First-principles data

With r2SCAN, we obtain for Rb3Nb(O2)4 in I-42m a largest phonon frequency in the Brillouin zone of 911 1/cm, a ⟨ω_ph⟩ of 310 1/cm, a T_D derived from the average phonon frequency of 594 K, a width of the largest phonon bandgap of 269 1/cm, a zero-point energy of 57.6 meV/atom and a gravimetric heat capacity at constant volume (298 K) of 0.501 kJ/(kg K). Calculations on TaTi₄C₅ in I4/m, No. 87 with r2SCAN yield a per-axis rms displacement of Ti atoms from equilibrium at 298 K of 0.051 Å, a per-axis rms displacement of Ta atoms from equilibrium at 298 K of 0.046 Å and a per-axis rms displacement of C atoms from equilibrium at 298 K of 0.056 Å.